Calculated properties

Rb2MgI4 [I4/mmm] by r2SCAN+rVV10 -> enthalpy of formation -1.70 eV per atom
SrPtO3 [R-3], (10-11) surface, 9.2 Å film by r²SCAN -> ionization energy 5.10 eV